formula, system, theory, remark, result
a free-standing (100) film of 6 cation layers cut from antipolar orthorhombic (Pbca) Hf0.5Zr0.5O2, "indexed on a 10.0 × 5.2 × 5.1 Å cell, Hf and Zr in alternate planes, with 1 × (O replaced by 2 F) on each face per 27 Å² cell", r²SCAN+rVV10, not checked against measurements, average cation Bader charge in cation layer 1 from the surface (averaged over both surfaces) 2.67 e; average cation Bader charge in cation layer 2 from the surface (averaged over both surfaces) 2.67 e; average cation Bader charge in cation layer 3 from the surface (averaged over both surfaces) 2.67 e
"freestanding HfO2 membrane with (110) faces and 8 cation layers, derived from the polar oIII polymorph (Pca2_1)", "polar axis along c, under +1.5% biaxial strain, clean surfaces", r²SCAN+rVV10, not checked against measurements, average cation Bader charge in cation layer 1 from the surface (averaged over both surfaces) 2.58 e; average cation Bader charge in cation layer 2 from the surface (averaged over both surfaces) 2.66 e; average cation Bader charge in cation layer 3 from the surface (averaged over both surfaces) 2.66 e; average cation Bader charge in cation layer 4 from the surface (averaged over both surfaces) 2.67 e
"free-standing ZrO2 slab (parent phase: monoclinic P21/c, orientation: (110), cation layers: 8)", "39 Å² surface cell, 3 HF added to each of the top and bottom faces", r²SCAN+rVV10, not checked against measurements, average cation Bader charge in cation layer 1 from the surface (averaged over both surfaces) 2.72 e; average cation Bader charge in cation layer 2 from the surface (averaged over both surfaces) 2.69 e; average cation Bader charge in cation layer 3 from the surface (averaged over both surfaces) 2.68 e; average cation Bader charge in cation layer 4 from the surface (averaged over both surfaces) 2.68 e